First-principles data

Task: estimate the r2SCAN with HSE06 band edges result for NiSi2 on ZnSe(001) (remark: this method failed a lab check: a barrier's change between two contacts on one III–V crystal; this method failed a lab check: a barrier's change between two nitrides or other such compounds on Si or Ge).
Answer: electron barrier 0.86 eV and hole barrier 1.43 eV

Q: What does r2SCAN+rVV10 give for a film of cubic AlSb (110) on orthorhombic Si2CN4 (100)?
A: The work of separation is 0.97 J/m², the shortest distance across is 1.85 Å and the interface dipole is -1.02 eV.

Q: What does r2SCAN+rVV10 with HSE06 band edges give for rhombohedral InSe (0001) deposited on orthorhombic GeS (001)?
A: The valence offset (film less substrate) is -0.62 eV and the conduction offset (film less substrate) is -1.19 eV.

Q: What does r²SCAN give for ZrMo2 on ZnO(000-1)?
A: The interface energy is -4.39 J/m².